| Crystal | Case | Method | Result |
|---|---|---|---|
| fourth transition state in the aqueous cleavage of the Ge-O bond of Ge(OH)F2-OGe(OH)3 (a cluster model of GeO2) by water | 3 further explicit waters, in pure water, associative path; at this point: H transfer | B3LYP-D4/C-PCM | d(Ge–O) for the bond to the leaving group 1.953 Å; imag. freq. (abs. value) 511 cm-1 |
| first transition state (TS1) along the pathway by which H3PO4 breaks the Ge–O bond of GeCl3-OGeH3 (a cluster representing GeO2) in water | 3 further explicit waters, etchant at 1 mol/L, associative path; at this point: Ge-O forms | B3LYP-D4/C-PCM | d(Ge–O) for the bond to the leaving group 1.758 Å; imag. freq. (abs. value) 86 cm-1; incipient Ge–O bond length 2.491 Å; angle between the forming bond and the leaving-group bond 81 degrees |
| third TS in the Ge-O bond-breaking reaction between HF2⁻(aq) and the GeO2 model cluster Ge(OH)3-OGeH3 | 3 further explicit waters, etchant at 1 mol/L, associative path; at this point: Ge-O breaks | B3LYP-D4/C-PCM | d(Ge–O) for the bond to the leaving group 2.782 Å; imag. freq. (abs. value) 65 cm-1 |
| second transition state in the aqueous cleavage of the Ge-O bond of Ge(OH)2F-OSiH3 (a cluster model of SiGe's oxide) by acid hydrolysis with H3O⁺ | 3 further explicit waters, etchant at 1 mol/L, associative path; at this point: 2 H transfers | B3LYP-D4/C-PCM | d(Ge–O) for the bond to the leaving group 1.886 Å; imag. freq. (abs. value) 435 cm-1 |
| the first intermediate in the aqueous cleavage of the Ge-O bond of Ge(OH)3-OGeH3 (a cluster model of GeO2) by H2O2 (keeping its O-O bond) | 3 further explicit waters, etchant at 1 mol/L, associative path; at this point: adduct | B3LYP-D4/C-PCM | d(Ge–O) for the bond to the leaving group 1.775 Å |
| the first transition state in the aqueous cleavage of the Ge-O bond of GeH2(SiH3)-OH (a cluster model of SiGe) by OH⁻ | 3 further explicit waters, etchant at 1 mol/L, associative path; at this point: Ge-O forms and H transfer | B3LYP-D4/C-PCM | d(Ge–O) for the bond to the leaving group 1.918 Å; imag. freq. (abs. value) 755 cm-1; incipient Ge–O bond length 2.433 Å; angle between the forming bond and the leaving-group bond 170 degrees |
| first intermediate in the aqueous cleavage of the Ge-O bond of Ge(OH)3-OSiH3 (a cluster model of SiGe's oxide) by water | 3 further explicit waters, in pure water, associative path; at this point: adduct | B3LYP-D4/C-PCM | d(Ge–O) for the bond to the leaving group 1.833 Å |
| third transition state (TS3) in the mechanism by which HF breaks the Ge–O bond of Ge(OH)3-OGe(OH)3 (a cluster representing GeO2) in water | 3 further explicit waters, etchant at 1 mol/L, associative path; at this point: Ge-O breaks | B3LYP-D4/C-PCM | d(Ge–O) for the bond to the leaving group 2.639 Å; imag. freq. (abs. value) 39 cm-1 |